Simulation summary

r²SCAN gives Zn2NCl (P2_1) a formation enthalpy of -0.65 eV/atom. r²SCAN gives CuZn4PS3 (P3m1) a formation enthalpy of -0.69 eV/atom. r²SCAN gives L12 ScGa3 (Pm-3m) a formation enthalpy of -0.51 eV/atom. r²SCAN gives RbAlW2O8 (P-3m1) a formation enthalpy of -2.56 eV/atom.